hexagonal close-packed Zr was studied in DFT (PBEsol), where its DOS within ~0.4 eV of E$_{F}$ equals 1.093 states/eV per atom, its direction-averaged ω$_{p}$ equals 4.144 eV, its in-plane Drude plasma frequency equals 3.969 eV, its c-axis unscreened plasma energy equals 4.474 eV, its mean ρ$_{0}$ × λ over crystal directions equals 12.45 10⁻¹⁶ Ω m² and its basal-plane ρλ equals 14.77 10⁻¹⁶ Ω m². Within DFT-LDA, Pd$_{2}$CoNiGe$_{2}$Si$_{2}$ (Pm) (1 + 1 superlattice) is found to have a DOS within ~0.4 eV of E$_{F}$ of 0.315 states/eV per atom. Al2Ga2SbAs3 (R3m) was studied in SevenNet-0+D3(BJ) (machine-learned potential), where its E$_{form}$ equals -0.28 eV/atom. A 2D slab of InS (two layers, turned 180°, S over a hollow) was studied in PBE+D3(BJ), where its VBM depth below vacuum equals 6.07 eV. Ge2STe (Cm) was studied in DFT-LDA, where its electron effective mass m* equals 0.18 mₑ. Ni2Pd2SiGe3 (Pm) (1 + 1 superlattice) was studied in DFT (PBEsol), where its volume equals 14.2 A^3/atom. A sheet of SnO2 (two layers, turned 180°, O over O) was studied in r2SCAN+D3(BJ), where its EA equals 5.75 eV. Within rev-vdW-DF2, a 2D slab of TaS$_{2}$ (two layers, turned 180°, S over Ta) is found to have a DOS within ~0.2 eV of E$_{F}$ of 0.752 states/eV per atom. Within DFT (PBE), La$_{2}$SbF$_{2}$Br (P4mm) is found to have a bulk modulus of 56 GPa. Within DFT-LDA, a sheet of ZrSSe (two layers, turned 180°, S over S) is found to have an EA of 5.52 eV. Within PBE0@PBE, InAlO3 (Cm) is found to have a calculated bandgap of 4.10 eV. ordered Cs$_{0.5}$K$_{0.5}$SnI$_{3}$ (P4/mmm) (1 + 1 superlattice) was studied in BLYP, where its calculated bandgap equals 0.83 eV.